DFT results

Within r2SCAN+SOC, the (110) surface of fluorite-type PtSn2 (space group Fm-3m) (9.1 Å film) is found to have a γ$_{surf}$ of 0.6 J/m^2. A neutral vacant selenium site (Va$_{\mathrm{Se}}$) (next to 2 Pd and 1 Sn) in a sheet of SnPdSe$_{4}$ (periodic cell with 36 atoms) was studied in r2SCAN, where its out-of-plane distance between the outermost atoms equals 3.058 Å, its mean outward NN displacement Δr around the defect equals 0.129 Å and its largest displacement magnitude among host-lattice atoms equals 0.270 Å. SnAu$_{2}$SrSe$_{2}$S$_{2}$ (space group C2, monoclinic) was studied in PBEsol, where its mean separation ⟨d⟩ between selenium and its 2 closest neighbors equals 2.509 Å and its mean separation ⟨d⟩ between sulfur and its 2 closest neighbors equals 2.384 Å. The (11$\bar{2}$0) facet of PbSrSe$_{2}$ (space group R$\bar{3}$m, rhombohedral) (film thickness 6.5 Å) was studied in HSE06, where its conduction band minimum below the vacuum level equals 3.2 eV. CaY3Zr2N6 (space group C2/m) was studied in PBEsol, where its V/N equals 13 Å^3/atom. Within PBEsol, substitutional strontium on the scandium site (Sr$_{\mathrm{Sc}}$) in AlScLa$_{2}$O$_{6}$ (space group P2$_{1}$/c, monoclinic) (1 in every 4 substituted) is found to have a substitution energy E$_{sub}$ of 6.3 eV. Within LDA, the (0 1 0) facet of Ga$_{2}$CoMg (space group P2$_{1}$/c, monoclinic) (film thickness 7.1 Å) (remark: doubtful: the average over energy may be far from the value at the Fermi level itself, and can even change the other way) is found to have a N(E) within ~0.2 eV of E$_{F}$ of 0.638 states/eV per atom. Substitutional nitrogen on the carbon site (N$_{\mathrm{C}}$) in Zr$_{4}$C$_{2}$O (space group P$\bar{1}$, triclinic) (1 in every 10 substituted) was studied in TM, where its N(E) within ~0.4 eV of E$_{F}$ equals 0.357 states/eV per atom. Within r2SCAN, substitutional ruthenium on the aluminum site (Ru$_{\mathrm{Al}}$) in β-aluminium titanate (space group Cmcm, orthorhombic) (1 in every 12 substituted) (remark: doubtful: the cell isn't fully relaxed) is found to have a total magnetic moment per cell of 1 Bohr magnetons and a largest atomic spin magnetic moment of 0.669 Bohr magnetons. Within PBEsol, a neutral vacant rubidium site (Va$_{\mathrm{Rb}}$) (site 2 of 2) in ordered Rb$_{0.8}$K$_{0.2}$H (space group R$\bar{3}$m, rhombohedral) (periodic cell with 40 atoms) (remark: doubtful) is found to have a total magnetic moment per cell of 0.404 Bohr magnetons and a largest atomic spin magnetic moment of 0.074 Bohr magnetons. Within PBEsol, the (0 1 0) facet of CaRbBrI$_{2}$ (space group P2$_{1}$/m, monoclinic) (film thickness 9.2 Å) is found to have a γ$_{surf}$ of 0.2 J/m^2. Within HSE06, Zn$_{2}$CaTeO$_{6}$ (space group R3, rhombohedral) is found to have a V/N of 12 Å^3/atom. Within SevenNet-0 (machine-learned potential), the (1 0 0) facet of SnNiRhLaAs (space group P4/nmm, tetragonal) (film thickness 12.8 Å) is found to have a γ$_{surf}$ of 0.7 J/m^2. CrRbSe$_{2}$ (space group R3m, rhombohedral) was studied in PBEsol+U+SOC, where its largest atomic spin magnetic moment equals 3.318 Bohr magnetons and its largest orbital moment magnitude on any atom equals 0.007 Bohr magnetons. Within HSE06, the (10-10) surface of rhombohedral Ni3Se2 (space group R32) (6.9 Å film) (remark: doubtful: it includes the strain energy of another functional's geometry) is found to have a γ$_{surf}$ of 0.8 J/m^2. Sr3ZnIn (space group Cmcm) was studied in r2SCAN (remark: doubtful: it includes the strain energy of another functional's geometry), where its formation energy per atom equals -0.3 eV atom⁻¹.